First-principles data

Compound  Symmetry  System  Theory  Remark  Result
TiNiP  Pnma  -  WC  -  electronic DOS in a window of about ±0.4 eV centered on the Fermi energy 0.672 states/eV per atom
Al$_{4}$CuCo$_{2}$Ru  P4/mmm  gold dopant on a cobalt site (site 1 of 2), substitution level 1/8  MACE-MPA-0 (machine-learned potential)  -  ΔE$_{sub}$ 0.55 eV
NbTaN$_{2}$ (11-20)  P-6m2  7.3 Å thick film  r²SCAN  -  work function φ 4.37 eV
TiS$_{2}$  -  nanosheet  r²SCAN  -  E$_{vac}$ − E$_{CBM}$ 5.77 eV
copper molybdenum tungsten oxide (Cu₂MoWO₇)  P1̄, triclinic  -  r²SCAN  -  ΔE$_{f}$ -1.70 eV/atom
LaAcRb$_{2}$S$_{4}$  P2/m  chlorine dopant on a sulfur site (next to 2 Ac, 1 La and 3 Rb), substitution level 1/16  HSE  -  calculated largest E$_{g}$ near the Fermi energy 3.496 eV; calculated ε(lowest unoccupied) − ε(highest occupied) 0.000 eV
Bi$_{3}$Pd$_{12}$Zr  P4/mmm  neutral interstitial krypton, cell size N$_{atoms}$ = 32  r²SCAN  doubtful: the average over energy may be far from the value at the Fermi level itself, and can even change the other way  electronic DOS in a window of about ±0.4 eV centered on the Fermi energy 0.422 states/eV per atom
La2Au  Pnma  (001) surface, 9.4 Å film  GGA-PBEsol  -  surface energy 0.89 J/m2
A15 RhCr$_{3}$  -  nickel dopant on a rhodium site, substitution level 1/8  r²SCAN  -  electronic DOS in a window of about ±0.4 eV centered on the Fermi energy 1.335 states/eV per atom
Ta8Pt  Fmmm  (001) surface, 13.6 Å film  GGA-PBEsol  -  electronic DOS in a window of about ±0.2 eV centered on the Fermi energy 1.000 states/eV per atom
Al$_{3}$Co$_{2}$RhHf$_{3}$ (10-10)  P-62m  5.9 Å thick film  r²SCAN  doubtful  electronic DOS in a window of about ±0.2 eV centered on the Fermi energy 0.853 states/eV per atom
MoW$_{6}$ (100)  I4/mmm  6.3 Å thick film  GGA-PBEsol  -  work function φ 4.19 eV